Within HSE06+D3(BJ), C$_{20}$H$_{16}$Br$_{4}$FeS$_{8}$Se$_{8}$ in P$\bar{1}$ (-1.6% equibiaxial strain in (010)) is found to have a theoretical E$_{g}$ of 0.00 eV.

Within HSE06, UPd2Si2 in I4/mmm (+1.2% biaxial strain in the (001) plane) is found to have a theoretical E$_{g}$ of 0.00 eV. In the lab, unstrained UPd2Si2 (ThCr2Si2 type, I4/mmm) shows a band gap of 0 eV (a metal, no gap).

Rh$_{3}$IrAl$_{4}$ intermetallic in P4/mmm (at 2.5 GPa) was studied in LAK, where its V/N equals 13.4 A^3/atom.

Within r²SCAN, SrCa$_{3}$MgIn$_{3}$ intermetallic in R3m (R3m ordering, 50% unlike pairs) is found to have a mean density of states in a window of roughly ±0.4 eV centred on E$_{F}$ of 0.489 states/eV per atom.